First-principles data

* MnNa₂S₂ in Ibam, #72: r2SCAN+rVV10 free path beyond which half of the heat is carried at 300 K by the Boltzmann equation in r2SCAN 15.2 nm, share of the heat-carrying phonons' scattering that is by four-phonon collisions at 300 K by the Boltzmann equation in r2SCAN 14.1 %
* Bi4Te3Se3 in R3m: r2SCAN+rVV10 free path beyond which half of the heat is carried at 300 K by the Boltzmann equation in r2SCAN 38.5 nm, mean lattice thermal conductivity with one isotope of each element at 300 K by the Boltzmann equation in r2SCAN 1.59 W/(m K), share of the heat-carrying phonons' scattering that is by four-phonon collisions at 300 K by the Boltzmann equation in r2SCAN 6.9 %
* AlY₂LiO in P4/mmm, #123: r2SCAN meta-GGA free path beyond which half of the heat is carried at 300 K by the Boltzmann equation in r2SCAN 45.2 nm, share of the heat-carrying phonons' scattering that is by four-phonon collisions at 300 K by the Boltzmann equation in r2SCAN 7.6 %
* Zn₂Sr₃P₄ in C2/m, #12: r2SCAN meta-GGA free path beyond which half of the heat is carried at 300 K by the Boltzmann equation in r2SCAN 31.5 nm, share of the heat-carrying phonons' scattering that is by four-phonon collisions at 300 K by the Boltzmann equation in r2SCAN 5.0 %
* Y2PtSe in Cmcm: r2SCAN meta-GGA free path beyond which half of the heat is carried at 300 K by the Boltzmann equation in r2SCAN 14.2 nm, share of the heat-carrying phonons' scattering that is by four-phonon collisions in r2SCAN at 300 K 9.4 %
* HgInAsSe in R3m: r2SCAN+rVV10 free path beyond which half of the heat is carried at 300 K by the Boltzmann equation in r2SCAN 10.6 nm, share of the heat-carrying phonons' scattering that is by four-phonon collisions at 300 K by the Boltzmann equation in r2SCAN 39.3 %
* InGdO₃ in P6₃cm, #185: r2SCAN meta-GGA free path beyond which half of the heat is carried at 300 K by the Boltzmann equation in r2SCAN 132.7 nm, share of the heat-carrying phonons' scattering that is by four-phonon collisions at 300 K by the Boltzmann equation in r2SCAN 4.0 %
* Ta₂CoZn₂O₈ in C2/c, #15: r2SCAN meta-GGA free path beyond which half of the heat is carried at 300 K by the Boltzmann equation in r2SCAN 41.9 nm, share of the heat-carrying phonons' scattering that is by four-phonon collisions at 300 K by the Boltzmann equation in r2SCAN 7.7 %
* Sm3MnGaS7 in P63: r2SCAN meta-GGA free path beyond which half of the heat is carried at 300 K by the Boltzmann equation in r2SCAN 48.1 nm, share of the heat-carrying phonons' scattering that is by four-phonon collisions at 300 K by the Boltzmann equation in r2SCAN 4.0 %
* Ti₂HfN₄ in Cmcm, #63: r2SCAN meta-GGA free path beyond which half of the heat is carried at 300 K by the Boltzmann equation in r2SCAN 9.1 nm, share of the heat-carrying phonons' scattering that is by four-phonon collisions at 300 K by the Boltzmann equation in r2SCAN 18.7 %, rise in the lattice thermal conductivity in r2SCAN at 300 K with one isotope of each element 0.5 %
* Cu3SbTe4 in I-42m: r2SCAN meta-GGA free path beyond which half of the heat is carried at 300 K by the Boltzmann equation in r2SCAN 73.4 nm, share of the heat-carrying phonons' scattering that is by four-phonon collisions at 300 K by the Boltzmann equation in r2SCAN 15.6 %
* Ti₂ZrCaO₇ in P-1, #2: r2SCAN meta-GGA free path beyond which half of the heat is carried at 300 K by the Boltzmann equation in r2SCAN 13.9 nm, share of the heat-carrying phonons' scattering that is by four-phonon collisions at 300 K by the Boltzmann equation in r2SCAN 11.0 %, lattice thermal conductivity in its best direction at 300 K by the Boltzmann equation in r2SCAN 2.78 W/(m K)
* Si₂Te in Cmcm, #63: r2SCAN+rVV10 free path beyond which half of the heat is carried at 300 K by the Boltzmann equation in r2SCAN 36.2 nm, share of the heat-carrying phonons' scattering that is by four-phonon collisions at 300 K by the Boltzmann equation in r2SCAN 11.0 %
* SnMn₂S₄ in Pnma, #62: r2SCAN meta-GGA free path beyond which half of the heat is carried at 300 K by the Boltzmann equation in r2SCAN 16.5 nm, share of the heat-carrying phonons' scattering that is by four-phonon collisions at 300 K by the Boltzmann equation in r2SCAN 16.3 %, share of the lattice thermal conductivity in r2SCAN at 300 K that is left in grains of 50 nm 75.1 %
* Nb₂BaO₆ in Pbam, #55: r2SCAN meta-GGA free path beyond which half of the heat is carried at 300 K by the Boltzmann equation in r2SCAN 5.3 nm, share of the heat-carrying phonons' scattering that is by four-phonon collisions at 300 K by the Boltzmann equation in r2SCAN 8.4 %
* NiSeO₄ in Cmcm, #63: r2SCAN meta-GGA free path beyond which half of the heat is carried at 300 K by the Boltzmann equation in r2SCAN 39.3 nm, share of the heat-carrying phonons' scattering that is by four-phonon collisions at 300 K by the Boltzmann equation in r2SCAN 3.9 %